Task: estimate the PBEsol+DMFT result for Chevrel-phase Mo₆AgSe₈.
Answer: long-time d-shell moment in the paramagnet (maximum over sites) 0.156 μB, largest instantaneous d-electron local moment 1.735 μB and quasiparticle mass renormalization 1.115

Task: estimate the PBEsol+DMFT result for MnIrZn₄ (C2/m).
Answer: long-time d-shell moment in the paramagnet (maximum over sites) 3.256 μB and largest instantaneous d-electron local moment 3.420 μB

Q: What does PBEsol+DMFT give for Zr3PdNi3As4 (Pm)?
A: The long-time d-shell moment in the paramagnet (maximum over sites) is 0.034 μB, the largest instantaneous d-electron local moment is 0.996 μB and the quasiparticle mass renormalization is 1.125.

Task: estimate the PBEsol+DMFT result for Ca₂NbO₄ (I4/mmm).
Answer: long-time d-shell moment in the paramagnet (maximum over sites) 0.332 μB, largest instantaneous d-electron local moment 1.489 μB and quasiparticle mass renormalization 1.336